{"compound": "gas-phase dissociative ionization e⁻ + MnEt(CO)4 → Mn(CO)4 + C2H5⁺ + 2 e⁻", "method": "B2GP-PLYP-D3(BJ)//ωB97X-D3(BJ)", "remark": "not checked against measurements; a ground state's spin is unsure; spin-contaminated", "thermochemical onset at 0 K [eV]": 11.32}
{"compound": "AlTiN2", "space_group": "I4_1/amd, tetragonal", "system": "vacancy-mediated Ga diffusion, ordered-alloy cell, substitutional defect at N as a complex with a N monovacancy", "method": "PBEsol on r2SCAN geometries", "remark": "the same calculation in r2SCAN missed its lab check", "E_a for diffusion at constant c_v [eV]": 2.61}
{"compound": "zincblende GaAs", "space_group": "F-43m, cubic", "system": "Ge hopping between interstitial positions, path: the lowest for long-range travel, charge 0", "method": "r²SCAN", "remark": "it may have changed its form; this method missed its lab check", "minimum hopping barrier among orientations at ε_biaxial = -2% in the (001) plane [eV]": 0.996}
{"compound": "gaseous NbCl4(NHtBu)", "system": "name: (tert-butylamido)tetrachloroniobium", "method": "PBE0-D3(BJ)//ωB97X-D3(BJ)", "remark": "not checked against measurements", "vertical ionization energy [eV]": 9.60, "vertical electron affinity (VEA) [eV]": 2.24, "EA_ad [eV]": 2.75, "vertical detachment energy of the anion [eV]": 3.05}
{"compound": "4H-SiC", "space_group": "P63mc", "system": "Nb on Si's site, 4H polytype, quasi-cubic (k) Si site, neutral, 1 unpaired electron, 1e20 defects/cm³, averaged over directions", "method": "HSE06 (partly with r2SCAN force constants) + T-matrix and Boltzmann transport", "remark": "the same calculation in r2SCAN missed its lab check; leaves out scattering by the defect's spin or reorientation; rough, as its electronic state depends on the k-points; the force constants are rough", "lattice thermal conductivity at 300 K with defect scattering from the mass difference only [W/(m K)]": 206, "lattice thermal conductivity at 300 K with defect scattering from force-constant changes only [W/(m K)]": 177}
{"compound": "(101) face of α-cristobalite SiO2 bearing 2.4 –OSi(CH3)3 and 2.4 –OH groups per square nanometer", "system": "loss peak (mostly the symmetric C-H stretch of CH3 bonded to Si) in the infrared difference spectrum (after less before, reacting groups only, field normal to the surface, 20 cm-1 line width) of the step O-H* + HfCl4 → O-HfCl3* + HCl, in-plane cell area of 1.6 nm²", "method": "r2SCAN+rVV10", "remark": "such values missed their lab check in r2SCAN+rVV10; one of several forms of this termination; the product may have lower forms", "harmonic frequency [1/cm]": 3022}
{"compound": "first intermediate in the aqueous cleavage of the Si-B bond of SiH2(OH)-BH3⁻ (a cluster model of boron-doped silicon) by F⁻ with NH4⁺", "system": "3 further explicit waters, etchant at 1 mol/L, its parts already together, direct path with no adduct; at this point: with the bond whole", "method": "ωB97M-V/SMD//B3LYP-D4", "Wiberg bond index of the Si–B bond to the leaving group": 0.34, "IAO net charge q(Si) of the central atom [e]": 1.24, "IAO charge on the leaving B [e]": -0.34}
{"compound": "gas-phase dissociative ionization e⁻ + Pd(OH)(Me-amd) → Pd(Me-amd) + OH⁺ + 2 e⁻", "system": "Me-amd: N,N'-dimethylacetamidinato", "method": "ωB97M-V//ωB97X-D3(BJ)", "remark": "not checked against measurements", "thermochemical onset at 0 K [eV]": 15.83}
{"compound": "MoN", "space_group": "Pnma, orthorhombic", "system": "boron trapped by the molybdenum vacancy", "method": "PBEsol on rescaled r2SCAN geometries", "remark": "not checked against measurements", "common logarithm of the vacancy content per matrix atom that puts half of the B in B–vacancy complexes at 100 °C": -39.4, "common logarithm of the vacancy content per matrix atom that puts half of the B in B–vacancy complexes at 400 °C": -21.8, "common logarithm of the vacancy content per matrix atom that puts half of the B in B–vacancy complexes at 800 °C": -13.6}
{"compound": "single As vacancy near where HfO2 meets the In-terminated (001) face of InAs", "system": "depth 1.9 Å into InAs from interface 1 (top cation-terminated InAs(001)/HfO2 interface), bonded to 4 In", "method": "HISS", "remark": "one site in one model; not converged with the cell's size; the same calculation in HSE06 missed its lab check", "defect transition level (+3/+1) above E_V of InAs [eV]": 0.34}
{"compound": "Si(001)–SiO2 interface model 2", "system": "Si atom (bonded to 1 O at 1.68 Å and 3 Si at 2.36 to 2.38 Å; 1.9 Å from the defect's centre; 2.6 Å into the Si from the interface) at a regular Si-Si bond with added Cl (charge 0; spin moment 1 μB; 1.0 Å into the Si from the interface) in a stack", "method": "HSE06 ΔSCF", "remark": "atoms' shifts narrowly missed their lab check; one small model of the interface; the mean of any spin-split line; the named bond stays whole, and another breaks; the frozen core made Si's shifts 12% too large in test molecules", "Si 2p core-level shift relative to the mean binding energy inside defect-free Si [eV]": 1.11}
{"compound": "cubic Y2O3", "space_group": "Ia-3", "system": "Al on Y's site next to N on O's site, in its lowest form at each charge", "method": "r²SCAN", "remark": "not checked against measurements", "lowest principal value of the elastic dipole tensor for q = -1, E_F = E_VBM (positive = expansive) [eV]": -11.2, "middle eigenvalue of the elastic dipole tensor, charge state -1, E_F at the valence band maximum (positive for lattice expansion) [eV]": -9.7, "largest principal value of the elastic dipole tensor in charge state -1 with the Fermi level at the VBM (positive for lattice expansion) [eV]": -6.6}
{"compound": "a single P adatom on W(100)", "method": "transition-state theory on PBEsol with r2SCAN+rVV10's prefactor", "remark": "the same calculation in r2SCAN+rVV10 missed its lab check on barriers", "site-to-site jump frequency per path along the second-easiest direction at 25 °C [s⁻¹]": 8e-21, "site-to-site jump frequency per path along the second-easiest direction at 100 °C [s⁻¹]": 3.4e-14, "site-to-site jump frequency per path along the second-easiest direction at 250 °C [s⁻¹]": 1.2e-06, "site-to-site jump frequency per path along the second-easiest direction at 400 °C [s⁻¹]": 0.019}
{"compound": "isolated Sn adatom at the A step of stepped Rh(111) (square microfacet)", "method": "transition-state theory on PBEsol", "remark": "the same calculation in r2SCAN+rVV10 missed its lab check on barriers", "jump rate per path over the step edge to the lower terrace at 25 °C [s⁻¹]": 20000, "jump rate per path over the step edge to the lower terrace at 100 °C [s⁻¹]": 750000, "jump rate per path over the step edge to the lower terrace at 250 °C [s⁻¹]": 4.7e+07, "jump rate per path over the step edge to the lower terrace at 400 °C [s⁻¹]": 4.7e+08}
{"compound": "reaction TeH(NiPr2)(g) + e⁻ → Te(NiPr2)⁻(g) + H(g)", "method": "CCSD(T)//ωB97X-D3(BJ)", "remark": "not checked against measurements", "thermochemical onset at 0 K [eV]": 0.89}
{"compound": "CoSi2", "space_group": "Fm-3m, cubic", "system": "random distribution of Co on the Si sublattice, 4% Si-site defects, equivalent to 2.9 in every 100 lattice sites, spins initialized ferromagnetically", "method": "GGA-PBEsol", "closest Co···Co contact [Å]": 2.26, "shortest Co–Si distance [Å]": 2.27, "closest Si···Si contact [Å]": 2.61}
{"compound": "tetragonal TiSrO3", "system": "Ru substituting for Ti (Ru_{Ti}), charge -1, spin 1/2, about C4h symmetry, nucleus: Ti with 6 O at 1.90 to 1.99 Å, 3.88 Å from the atom with the most spin, mean of 4 alike", "method": "HSE", "remark": "hardly checked against measurements for such a metal; some of the distortion may be the host's own", "⁴⁷Ti isotropic hyperfine coupling constant [MHz]": 0.91, "⁴⁷Ti anisotropic hyperfine coupling b (A∥ = a + 2b) [MHz]": 0.19}
{"compound": "Si–N bond cleavage by aqueous H2PO4⁻ in the silicon nitride cluster model Si(OH)2F-NHSiH3", "system": "microsolvated by 3 extra waters, 1 mol/L etchant, associative route", "method": "PBE0-D3(BJ)/SMD//B3LYP-D4", "remark": "this method missed its lab check; the change with temperature is unreliable; ωB97M-V's Si-N barriers are far below those from measured etch rates", "per-bond log10 TST rate (rate in s⁻¹) for 1 M etchant at T = 80 °C": 6.9, "per-bond log10 TST rate (rate in s⁻¹) for 1 M etchant at T = 160 °C": 6.0}
{"compound": "amorphous ternary oxide containing gallium and zinc in a mole ratio of 5 to 1", "system": "O atom (bonded to 3 Ga; 2.64 Å from the defect) at an O vacancy with one H 2.4 Å away (charge -1; as H on metal; the missing O was bonded to 2 Ga and 1 Zn; the metals nearest to the vacant site are Ga at 1.5 Å, Zn at 1.7 Å, Ga at 2.1 Å, Ga at 2.6 Å and Ga at 2.9 Å)", "method": "LAK on r2SCAN geometries", "remark": "such values missed their lab check; a learned potential made the glass; metals trap two of the electrons", "NQCC C_Q for ¹⁷O [MHz]": 3.74}
{"compound": "bilayer of BiTeI (Te-Bi-I from the bottom) on BiTeI (I-Bi-Te from the bottom) in AcB CbA stacking", "system": "stacking written from the bottom layer up, anion sites capitalized", "method": "HSE06 on r2SCAN+rVV10 geometries", "remark": "not checked against measurements", "theoretical E_gap [eV]": 1.76}
{"compound": "monoclinic Ga2O3", "system": "Tc-for-Ga substitution, charge +3, spin 1/2, on the Ga site with 4 O at a mean 1.84 Å, about Cs symmetry, nucleus: O with 1 Tc at 1.73 Å and 2 Ga at 2.19 to 2.20 Å, 1.73 Å from the atom with the most spin", "method": "DD-PBE0 on HSE06 geometries", "isotropic ¹⁷O HFCC [MHz]": -7.71, "uniaxial hyperfine constant b of the oxygen-17 nucleus (A∥ = a + 2b) [MHz]": -16.3, "¹⁷O NQCC [MHz]": 4.37, "site spin magnetisation (Voronoi-cell integration) [electrons]": 0.073}
{"compound": "polar orthorhombic (Pca21) Hf0.5Zr0.5O2 with Er on 6.25% of the cation sites and compensating vacancies on 1.56% of the O sites", "system": "(001) film, in-plane biaxial strain 0%, a single quasi-random Hf15Zr15Er2O63 configuration, best (lowest) unconstrained path found for reversing P in 32 f.u.", "method": "HSE06 on r2SCAN+rVV10 geometries", "remark": "not checked against measurements; the path passes a structure below both polar states", "transition-state energy for polarization switching, relative to the initial polar state [meV per formula unit]": 34.9}
{"compound": "hexagonal La2O3", "space_group": "P-3m1, trigonal", "system": "Zr-vacancy pair (Zr_{La}–v_{O}), charge +2, spin 1/2, on the O site with 4 La at a mean 2.39 Å, about C3v symmetry, nucleus: O with 6 La at 2.59 to 2.82 Å, 2.59 Å from the atom with the most spin, mean of 3 alike", "method": "r2SCAN on HSE06 geometries", "remark": "in a test radical the isotropic part was over 25% off the all-electron value", "isotropic ¹⁷O HFCC [MHz]": -6.49, "uniaxial hyperfine constant b of the oxygen-17 nucleus (A∥ = a + 2b) [MHz]": -0.84}
{"compound": "interstitial H atom near the interface of a GeO2 layer on Ge(001)", "system": "d = 5.0 Å from interface 1 into a-GeO2, bonding: 1 O (q = +1), 1 O (q = -1)", "method": "r²SCAN", "remark": "one site in one model; includes a wider rearrangement of the stack; the H stays a proton, with its electrons on the stack's own atoms; not converged with the cell's size; its depth differs with its charge; the same calculation in HSE06 missed its lab check", "trap energy E_T − E_V for the +1/-1 transition, referenced to the Ge valence band [eV]": 0.18}